PBEsol+D3 predicts that AgCuF4 (P21/c) (remark: doubtful: it relaxed to a cell whose proportions differ from the given one's by over 8%) has a volume of 11.4 Å³/atom.

GGA-PBEsol gives AlGa2P3 (I-4m2) a lattice constant a of 3.854 Å, a lattice constant c of 16.33 Å, a density of 3.550 g/cm³, a mean distance to the nearest neighbour of 2.358 Å, a shortest distance from Al to its first shell of neighbours of 2.362 Å and a longest distance from Al to its first shell of neighbours of 2.362 Å.

GGA-PBEsol predicts that ZrNbCN (No. 123) (-1% uniaxial strain along [001]) has a lattice constant a of 3.209 Å, a lattice constant c of 4.432 Å, a density of 7.644 g/cm³, a mean distance to the nearest neighbour of 2.216 Å, a shortest distance from Nb to its first shell of neighbours of 2.216 Å and a longest distance from Nb to its first shell of neighbours of 2.269 Å.

GGA-PBEsol predicts that MoCoSi (No. 216) has a formation energy of -0.25 eV/atom.

GFN1-xTB (tight binding) predicts that Ga7AlN8 (P3m1) (-1% biaxial strain in the (0001) plane) has a volume of 12.7 Å³/atom.

DFT-LDA predicts that Fe3Zn (No. 225) (at 5 GPa) has a net magnetic moment of 1.65 μB/atom.

GGA-PBE predicts that hafnium orthosilicate (No. 216) (-1% biaxial strain in the (001) plane) has a static dielectric constant of 3.9. Experimentally, unstrained HfSiO4 (amorphous) has a static permittivity of 15.

GGA-PBE predicts that Ge3Si3N8 (Pm) (-0.5% uniaxial strain along [100]) has a longest distance from Si to its first shell of neighbours of 1.792 Å and a mean transverse strain of 0.138 %.